formula; space group; functional; electronic density of states near the Fermi level (within about 0.2 eV) [states/eV per atom]; Fermi-surface average of vF [10⁵ m/s]; spin polarization near EF [%]; highest spin moment of any atom [μ_B]
tetragonal AlCoPt₂; P4/mmm, No. 123; r2SCAN+rVV10; 0.458; 3.545; -56.36; 1.984